Simulation summary

MACE-MPA-0 (machine-learned potential) gives a neutral C vacancy (site 3 of 5) in SnSi4C5 [Cm] (30-atom cell, from the pure elements) a defect formation energy of 1.12 eV. LAK gives a neutral vacancy on the As sublattice (5-fold site) in Hf2GeAs3 [#115] (24-atom cell, chemical potentials of the pure elements) (remark: doubtful: it includes the strain energy of another functional's geometry) a defect formation energy of 1.88 eV. r²SCAN+rVV10 predicts that neutral antisite vanadium on the Sb sublattice in Hf6VSb2 [#157] (27-atom cell, chemical potentials of the pure elements) has a defect formation energy of 3.08 eV. r2SCAN gives a neutral La-on-In antisite in La2InSi2 [P4/mbm] (30-atom cell, from the pure elements) a defect formation energy of 0.24 eV. PBEsol gives a neutral vacancy on the Sc sublattice in ScTaCr4 [#216] (24-atom cell, chemical potentials of the pure elements) a defect formation energy of 5.07 eV. PBEsol gives a neutral vacancy on the Mo sublattice (site 3 of 5) in WMo5Ir4Pt2 [#25] (48-atom cell, chemical potentials of the pure elements) a defect formation energy of 3.62 eV. PBEsol gives neutral antisite Sn on the Sb sublattice in Cd2Sn2As3Sb [#5] (32-atom cell, chemical potentials of the pure elements) a defect formation energy of 0.58 eV. revTPSS predicts that a neutral H interstitial in Al7P3As4 [P1] (28-atom cell, from the pure elements) (remark: doubtful: it includes the strain energy of another functional's geometry) has a defect formation energy of 1.70 eV. rev-vdW-DF2 predicts that neutral antisite Ga on the Sb sublattice (next to 1 Ga and 3 In) in In3Ga3As4Sb2 [#6] (24-atom cell, chemical potentials of the pure elements) (remark: doubtful: it includes the strain energy of another functional's geometry) has a defect formation energy of 0.50 eV. r²SCAN+rVV10 predicts that neutral antisite S on the Rh sublattice in PdRh2S4 [#141] (28-atom cell, chemical potentials of the pure elements) has a defect formation energy of 2.25 eV. PBEsol gives a neutral vacancy on the Cs sublattice in Cs2NaAsBr6 [#225] (30-atom cell, chemical potentials of the pure elements) a defect formation energy of 4.75 eV. PBEsol gives the neutral Bi self-interstitial in Sc6PtBi2 [#157] (27-atom cell, chemical potentials of the pure elements) a defect formation energy of 1.25 eV. r²SCAN+D4 predicts that a neutral vacancy on the Ga sublattice (next to 4 N) in GaAl3N3P [#8] (32-atom cell, chemical potentials of the pure elements) has a defect formation energy of 5.95 eV. HSE06 gives neutral antisite Au on the Sb sublattice (next to 2 Co) in Co3AuSb12 [#148] (32-atom cell, chemical potentials of the pure elements) (remark: doubtful: it includes the strain energy of another functional's geometry) a defect formation energy of 1.00 eV. PBEsol gives a neutral vacancy on the C sublattice (site 1 of 3) in NbTi5C6 [#164] (48-atom cell, chemical potentials of the pure elements) a defect formation energy of 1.00 eV. TPSS gives a neutral As vacancy (site 5 of 7) in In8PAs7 [Pm] (32-atom cell, from the pure elements) (remark: doubtful: it includes the strain energy of another functional's geometry) a defect formation energy of 2.13 eV. HSE06 predicts that a neutral Li-on-Fe antisite in LiFeO3 [R-3] (40-atom cell, from the pure elements) (remark: doubtful: it includes the strain energy of another functional's geometry) has a defect formation energy of 6.31 eV. r²SCAN+SOC gives a neutral vacancy on the Cu sublattice (next to 12 Cu) in Ag4Cu3 [#166] (28-atom simulation cell, Ag-rich chemical potentials) (remark: doubtful: it includes the strain energy of another functional's geometry) a defect formation energy of 1.40 eV. HSE06 predicts that neutral antisite Au on the In sublattice in PdAu3Cu2In3 [#189] (27-atom cell, chemical potentials of the pure elements) (remark: doubtful: it includes the strain energy of another functional's geometry) has a defect formation energy of 0.10 eV. vdW-DF2 gives the neutral P self-interstitial in In3P2Sb [#156] (48-atom cell, chemical potentials of the pure elements) (remark: doubtful: it includes the strain energy of another functional's geometry) a defect formation energy of 3.24 eV. PBEsol predicts that a neutral Mg vacancy (site 2 of 2) in SrMg6In6 [C2/m] (26-atom cell, from the pure elements) has a defect formation energy of 0.69 eV. LDA gives a neutral Se vacancy (site 1 of 8) in ZrSn4S2Se8 [P3m1] (45-atom cell, from the pure elements) (remark: doubtful: it includes the strain energy of another functional's geometry) a defect formation energy of 1.26 eV. r2SCAN predicts that neutral C at an interstitial site in Pd6Sn2P [#157] (27-atom cell, chemical potentials of the pure elements) has a defect formation energy of 3.74 eV. r²SCAN+D3(BJ) predicts that neutral antisite In on the Sb sublattice (site 4 of 5) in In7P2Sb5 [#8] (42-atom cell, chemical potentials of the pure elements) has a defect formation energy of 1.53 eV. HSE06+D3(BJ) predicts that a neutral vacancy on the H sublattice in PH4Br [#129] (48-atom cell, chemical potentials of the pure elements) (remark: doubtful: it includes the strain energy of another functional's geometry) has a defect formation energy of 1.71 eV. SevenNet-l3i5+D3(BJ) (machine-learned potential) predicts that neutral antisite Nb on the Na sublattice in Na3NbSe4 [#217] (32-atom cell, chemical potentials of the pure elements) has a defect formation energy of 2.70 eV. PBEsol predicts that neutral H at an interstitial site in La2Ir4AlSn3 [#115] (30-atom cell, chemical potentials of the pure elements) has a defect formation energy of -0.39 eV. MS2 gives neutral B at an interstitial site in Mo8Ga40Ge [#148] (49-atom cell, chemical potentials of the pure elements) (remark: doubtful: it includes the strain energy of another functional's geometry) a defect formation energy of 0.99 eV. r²SCAN+D3(BJ) gives a neutral Ta vacancy (4-fold site) in TaMoS3Te [Pm] (24-atom cell, from the pure elements) a defect formation energy of 3.73 eV. PET-OMat-S (machine-learned potential) predicts that neutral antisite Ta on the Co sublattice (site 1 of 4) in TaNb2MoCo12 [#107] (32-atom cell, chemical potentials of the pure elements) has a defect formation energy of 1.03 eV. PET-OMat-S (machine-learned potential) predicts that a neutral vacancy on the Co sublattice in RuCoGaSi [#216] (32-atom cell, chemical potentials of the pure elements) has a defect formation energy of 0.95 eV. PBEsol gives a neutral vacancy on the As sublattice (5-fold site) in Sr2Cu4GeAs3 [#115] (30-atom cell, chemical potentials of the pure elements) a defect formation energy of 2.89 eV.